- a-SiO2 slab with a surface OH concentration of 4.1 per nm², reaction (O)2Zr(NMe2)2* + H2O → (O)2Zr(NMe2)(OH)* + HNMe2 (co-reactant's ligand exchange; following O-H* + Zr(NMe2)4 → O-Zr(NMe2)3* + HNMe2 and then O-H* + O-Zr(NMe2)3* → (O)2Zr(NMe2)2* + HNMe2; the grafted Zr is bonded to two O and one OH of the surface), periodic cell with a 1.45 nm² cross section: rev-vdW-DF2//r2SCAN+rVV10 (remark: r2SCAN+rVV10 missed its lab check on barriers; a barrierless path may exist; one patch of a glass that a learned potential made) activation barrier (from the adsorbed state) 0.33 eV, transition-state energy (relative to the separated reactants) -0.40 eV, reverse barrier (from the adsorbed products) 1.17 eV, overall barrier (largest rise from any state to a later one, desorption included) 1.07 eV
- otherwise hydrogen-covered germanium (001)-(2×1) surface, reaction SnH2* → Sn* + H2(g) (elimination from an adsorbed fragment; the group's H leaves with one of its own H atoms) bridging neighbouring atoms of two dimers in one row (Ge and Ge), 2.56 nm² slab cell: HSE06-D3(BJ)//r2SCAN+rVV10 with a ωB97M-V cluster correction (remark: not checked against measurements) activation barrier 1.85 eV, reverse barrier (from the adsorbed products) 1.45 eV
- (0001) face of beta-Si3N4 carrying 6.0 OH and 6.0 NH groups per square nanometer, etch step (*N)2(*NH)Si(OH) + H2O(g) → (*N)(*NH)Si(OH)2 + *NH (H2O breaking the Si-N back bond (to *N), with a neighbouring group of the surface as the proton's relay), periodic slab with a lateral area of 1.50 nm²: HSE06-D3(BJ)//r2SCAN+rVV10 (remark: r2SCAN+rVV10 missed its lab check on barriers; the saddle may be that of another motion; the surface is metastable, as it has a lower form) activation barrier (from the adsorbed state) 2.08 eV, transition-state energy (relative to the separated reactants) 1.50 eV, reverse barrier 0.73 eV